SrCa2S3 (P-3m1)
functional: PBEsol+SOC
electron effective mass m*: 0.42 m_0

Cd2Al2Se3Te2 (P-3m1)
functional: SCAN
electron effective mass m*: 0.33 m_0

ordered Mg<sub>0.8</sub>Zn<sub>0.2</sub>O (C2/m, monoclinic)
functional: SG4
electron effective mass m*: 0.32 m_0

Sc<sub>2</sub>Se<sub>3</sub> (Pnma, orthorhombic)
functional: r2SCAN
remark: doubtful: the gap is so narrow that the bands may be inverted
electron effective mass m*: 0.44 m_0

SnPbScI<sub>7</sub> (Cm, monoclinic)
functional: r2SCAN
remark: doubtful
electron effective mass m*: 1.23 m_0

ZrHf<sub>2</sub>O<sub>6</sub> (Cm, monoclinic)
functional: r2SCAN+D3(BJ)-ATM
remark: doubtful
electron effective mass m*: 2.36 m_0

CsMgBeBr<sub>5</sub> (P1, triclinic)
functional: PBEsol
electron effective mass m*: 0.35 m_0

ScInAl2N4 (Cm)
functional: HSE12s
electron effective mass m*: 0.57 m_0

Sr2ScNbO6 (Fm-3m)
functional: BEEF-vdW
electron effective mass m*: 0.65 m_0

Ba<sub>2</sub>GaNbO<sub>6</sub> (Fm-3m, cubic)
functional: LDA
remark: doubtful
electron effective mass m*: 1.50 m_0

ordered Hg<sub>0.2</sub>Zn<sub>0.8</sub>S<sub>0.6</sub>Te<sub>0.4</sub> (Imm2, orthorhombic)
functional: TASK
electron effective mass m*: 0.19 m_0

KLiMgSe<sub>2</sub> (I-4m2, tetragonal)
functional: vdW-DF-cx
electron effective mass m*: 0.24 m_0

ordered BeSiAs<sub>1.5</sub>P<sub>0.5</sub> (C2, monoclinic)
functional: r2SCAN
electron effective mass m*: 0.39 m_0

FrAu<sub>2</sub>CuSe<sub>2</sub> (C2/m, monoclinic)
functional: PBEsol
electron effective mass m*: 0.32 m_0

CuHg<sub>2</sub>GaTe<sub>4</sub> (I-42m, tetragonal)
functional: HSE06
electron effective mass m*: 0.04 m_0

InAlSe<sub>3</sub> (R3c, rhombohedral)
functional: LDA
remark: doubtful: the gap is so narrow that the bands may be inverted
electron effective mass m*: 0.05 m_0

ordered Cd<sub>0.8</sub>Hg<sub>0.2</sub>Se<sub>0.2</sub>Te<sub>0.8</sub> (I-4, tetragonal)
functional: r2SCAN
electron effective mass m*: 0.07 m_0

Ba<sub>2</sub>ScBiO<sub>6</sub> (R-3, rhombohedral)
functional: HSE06
remark: doubtful
electron effective mass m*: 0.53 m_0

RbLiMgS<sub>2</sub> (I-4m2, tetragonal)
functional: LAK
electron effective mass m*: 0.32 m_0

ordered AsSeI<sub>0.25</sub>Br<sub>0.75</sub> (Cm, monoclinic)
functional: HSE06+D3(BJ)
remark: doubtful
electron effective mass m*: 0.24 m_0

Hf<sub>2</sub>N<sub>2</sub>Se (Immm, orthorhombic)
functional: TPSS
remark: doubtful
electron effective mass m*: 0.42 m_0

CaMgAsH (P4/nmm, tetragonal)
functional: LDA (VWN)
electron effective mass m*: 0.37 m_0

Na<sub>3</sub>TlI<sub>4</sub> (Cmmm, orthorhombic)
functional: MGGAC
electron effective mass m*: 0.55 m_0

CsClF<sub>6</sub> (R-3m, rhombohedral)
functional: HSE06
electron effective mass m*: 2.19 m_0